DFT results

The (100) surface of WGeSi (space group I4mm) (6.5 Å film) was studied in DFT-PBE, where its density of states within about 0.2 eV of the Fermi level equals 0.738 states/eV per atom.
Within DFT-PBEsol, the (11-20) surface plane of NiCoO2 (space group R-3m) (film 5.6 angstroms in thickness) is found to have a density of states within about 0.2 eV of the Fermi level of 0.859 states/eV per atom.
Within DFT-PBE, aluminum diboride (space group P6/mmm) is found to have a density of states within about 0.2 eV of the Fermi level of 0.124 states/eV per atom.
The (0001) surface plane of hcp silver (film 4.7 angstroms in thickness) was studied in vdW-DF-C09, where its density of states within about 0.2 eV of the Fermi level equals 0.288 states/eV per atom.
ZrTa2C3 (space group I4/mmm) was studied in DFT (LDA), where its density of states within about 0.2 eV of the Fermi level equals 0.297 states/eV per atom.
Within DFT (r2SCAN), TiPtCuAl3 (space group Amm2) is found to have a density of states within about 0.2 eV of the Fermi level of 0.429 states/eV per atom.
A 2D slab of HfTaSe2Te2 (space group Pm) (2 ML) was studied in DFT (LDA), where its density of states within about 0.2 eV of the Fermi level equals 0.498 states/eV per atom.
Within DFT (LDA), HfTiGe2 (space group Amm2) is found to have a density of states within about 0.2 eV of the Fermi level of 0.462 states/eV per atom and a mean Fermi velocity of 3.832 10⁵ m/s.